Calculated properties

Q: What does r2SCAN+rVV10 give for the reaction O-Zr(C5H5)(NMe2)2* + H2O → O-Zr(C5H5)(NMe2)(OH)* + HNMe2 (co-reactant's ligand exchange; following O-H* + ZrCp(NMe2)3 → O-Zr(C5H5)(NMe2)2* + HNMe2; the grafted Zr is bonded to one O and one OH of the surface) on La<sub>2</sub>O<sub>3</sub> (0001) (hexagonal, hydroxylated, 10.0 OH/nm²) (surface cell area 1.20 nm²)?
A: The Bader charge of the reacting Zr atom at the transition state is 2.45 e, the Bader charge of the reacting N atom at the transition state is -1.20 e, the Bader charge of the reacting O atom at the transition state is -1.24 e and the Bader charge of the reacting H atom at the transition state is 0.55 e.

Task: estimate the r2SCAN+rVV10 result for the ligand transfer F* + SiCl(CH3)3 → Cl* + SiF(CH3)3, which hands Cl to a top Zr atom (originally bonded to 5 F and 3 O) on F-terminated m-ZrO<sub>2</sub>(-111) (18.0 F nm⁻²) (surface unit cell of 1.33 nm²) (remark: the starting site has a lower form; the surface is metastable, as it has a lower form).
Answer: Bader charge of the reacting Zr atom at the transition state 2.76 e, Bader charge of the reacting F atom at the transition state -0.80 e, Bader charge of the reacting Si atom at the transition state 2.93 e and Bader charge of the reacting Cl atom at the transition state -0.63 e